Calculated properties

Q: What does r²SCAN + transition-state theory give for F at an interstitial site in amorphous In-Ga-Zn oxide (In:Ga:Zn = 4:2:3 at. ratio) (mean over sites) (remark: a learned potential made the glass; not checked against measurements; a lower hop is often missed; one hop doesn't show how mobile it is)?
A: The log10(rate/s⁻¹) of the lowest-barrier F hop to a new site, q = -1, T = 100 °C is -3.5, the log10(rate/s⁻¹) of the lowest-barrier F hop to a new site, q = -1, T = 250 °C is 1.2 and the log10(rate/s⁻¹) of the lowest-barrier F hop to a new site, q = -1, T = 400 °C is 3.9.

Task: estimate the HISS + transition-state theory with r²SCAN prefactors result for interstitial H in amorphous SnO2 (mean over sites) (remark: a learned potential made the glass; not checked against measurements).
Answer: log10 proton-transfer rate constant (s⁻¹) at 100 °C, O–H···O → O···H–O, lowest-barrier hop, q = +1 4.5, log10 proton-transfer rate constant (s⁻¹) at 250 °C, O–H···O → O···H–O, lowest-barrier hop, q = +1 6.9 and log10 proton-transfer rate constant (s⁻¹) at 400 °C, O–H···O → O···H–O, lowest-barrier hop, q = +1 8.2

Task: estimate the r²SCAN + transition-state theory result for O interstitial in amorphous In-Ga-O (In:Ga = 1:1) (mean over sites) (remark: a learned potential made the glass; not checked against measurements; it may sooner change its charge at some sites; a lower hop is often missed).
Answer: log10 of the lowest-barrier hop rate per second, charge -2, spare oxide ion moving on, at 100 °C 2.0, log10 of the lowest-barrier hop rate per second, charge -2, spare oxide ion moving on, at 250 °C 5.2 and log10 of the lowest-barrier hop rate per second, charge -2, spare oxide ion moving on, at 400 °C 7.0

Task: estimate the DD-PBE0 + transition-state theory with r²SCAN prefactors result for oxygen vacancy containing two hydrogen atoms, low-density amorphous InGaZnO4, 5.53 g/cc (mean over sites) (remark: a learned potential made the glass; not checked against measurements).
Answer: log₁₀(k/s⁻¹), 2 M–H → H2 via the lowest barrier, charge state 0, 100 °C -5.8, log₁₀(k/s⁻¹), 2 M–H → H2 via the lowest barrier, charge state 0, 250 °C -0.3 and log₁₀(k/s⁻¹), 2 M–H → H2 via the lowest barrier, charge state 0, 400 °C 2.8